gas-phase DI process e⁻ + Cr(C2H4)(CO)4 → 2e⁻ + Cr(CO)4⁺ + C2H4 by PBE0-D3(BJ)//ωB97X-D3(BJ) (remark: not checked against measurements; a ground state's spin is unsure) => thermochemical threshold Eth(0 K) 8.37 eV
the gas-phase dissociative ionization e⁻ + GaMe3(thf) → GaMe2(thf)⁺ + CH3 + 2 e⁻, thf: tetrahydrofuran by PBE0-D3(BJ)//ωB97X-D3(BJ) (remark: not checked against measurements) => thermochemical threshold Eth(0 K) 7.88 eV
gas-phase dissociative electron attachment e⁻ + RhCp(NH3) → Rh(NH3)⁻ (as loosely held pieces) + Cp by CCSD(T)//ωB97X-D3(BJ) (remark: not checked against measurements) => thermochemical threshold Eth(0 K) 3.12 eV
the gas-phase dissociative ionization e⁻ + Co(CO)(NO)(py) → Co(CO)(NO) + pyridine⁺ + 2 e⁻, py: pyridine by PBE0-D3(BJ)//ωB97X-D3(BJ) (remark: not checked against measurements) => thermochemical threshold Eth(0 K) 10.24 eV
gas-phase dissociative ionization e⁻ + Ni(NMe2)2 → Ni(NMe2) + NMe2⁺ (rearranged) + 2 e⁻ by B2GP-PLYP-D3(BJ)//ωB97X-D3(BJ) (remark: not checked against measurements; a ground state's spin is unsure; spin-contaminated; an electronic state is unsure) => thermochemical threshold Eth(0 K) 9.03 eV
the gas-phase dissociative ionization e⁻ + RhCp(C2H4) → Rh(C2H4)⁺ + Cp + 2 e⁻ by CCSD(T)//ωB97X-D3(BJ) (remark: not checked against measurements; a large triples correction) => thermochemical threshold Eth(0 K) 10.72 eV
gas-phase ion-pair formation e⁻ + Ti(OMe)3(OSiMe3) → Ti(OMe)3⁺ + OSiMe3⁻ + e⁻ by ωB97M-V//ωB97X-D3(BJ) (remark: not checked against measurements) => thermochemical threshold Eth(0 K) 8.55 eV
gas-phase dissociative electron attachment e⁻ + BMe2(acac) → BMe2⁻ + acac, acac: acetylacetonato by B2GP-PLYP-D3(BJ)//ωB97X-D3(BJ) (remark: not checked against measurements) => thermochemical threshold Eth(0 K) 5.69 eV
the gas-phase dissociative ionization e⁻ + W(CO)4 → W(CO)3 + CO⁺ + 2 e⁻ by CCSD(T)//ωB97X-D3(BJ) (remark: not checked against measurements) => thermochemical threshold Eth(0 K) 15.78 eV
gas-phase DEA channel YCl3(thf) + e⁻ → Cl⁻ + YCl2(thf), thf: tetrahydrofuran by PBE0-D3(BJ)//ωB97X-D3(BJ) (remark: not checked against measurements) => thermochemical threshold Eth(0 K) 2.08 eV
gas-phase dissociative ionization e⁻ + TeMe(OSiMe3) → Te(OSiMe3) + CH3⁺ + 2 e⁻ by B2GP-PLYP-D3(BJ)//ωB97X-D3(BJ) (remark: not checked against measurements) => thermochemical threshold Eth(0 K) 11.94 eV
gas-phase negative ion formation via e⁻ + MgCl(NiPr2) → Mg(NiPr2) + Cl⁻ by PBE0-D3(BJ)//ωB97X-D3(BJ) (remark: not checked against measurements) => thermochemical threshold Eth(0 K) 1.30 eV